Calculated properties

reaction Ir(EtCp)(chd)* → Ir(cyclo[CH2CHCHCHCHCH])(EtCp)* + H* on Ir(211) precovered with 7.7 NH per nm², 1.82 nm² cell, chd: 1,3-cyclohexadiene; harmonic transition-state theory on rev-vdW-DF2 (remark: this method missed its lab check on clean surfaces' barriers; may be too fast, as any rise to the separated fragments isn't counted); log10 of the reactive sticking coefficient at 300 °C, neglecting site blocking by the layer 0.0